DFT results

Crystal & Space group & Case & Functional & Result \\
\hline
Y2NiSi & Amm2 & - & HSE06 & lowest ω_opt(Γ) (< 0 if imaginary) 118.8 cm^-1 \\
manganese aluminum (MnAl) & Pm-3m & +1.6% biaxial strain parallel to (110) & LDA & lowest ω_opt(Γ) (< 0 if imaginary) 321.6 cm^-1 \\
In2Na2S3Se & C2 & with the lattice vectors of Ag2In2S3Se & PET-MAD-S 1.6 (machine-learned potential) & lowest ω_opt(Γ) (< 0 if imaginary) 41.81 cm^-1 \\
K2Au2Se3S & Amm2 & - & r²SCAN & lowest ω_opt(Γ) (< 0 if imaginary) 20.56 cm^-1 \\
PdPtTiMg & F-43m & - & PET-OMat-S (machine-learned potential) & lowest ω_opt(Γ) (< 0 if imaginary) 77.01 cm^-1 \\
Ti3CN2 & P-3m1 & - & GGA-PBEsol & lowest ω_opt(Γ) (< 0 if imaginary) 183.2 cm^-1; ρph(300 K) in the ab plane 15.43 μΩ-cm; c-axis electron-phonon resistivity at 300 K 13.84 μΩ-cm; electron-phonon interaction constant lambda 0.547; electron mean free path λ (300 K) 5.378 nm \\
InB3N4 & P-43m & - & GFN1-xTB (tight binding) & lowest ω_opt(Γ) (< 0 if imaginary) 252.1 cm^-1 \\
Hg4Mg3S5Se2 & R3m & - & r²SCAN & lowest ω_opt(Γ) (< 0 if imaginary) 17.15 cm^-1; average κL at 300 K 1.733 W/m·K; in-plane (⊥ c) lattice thermal conductivity at 300 K 2.270 W/m·K; mean κ_lat of the monoisotopic crystal at T = 300 K 1.770 W/m·K \\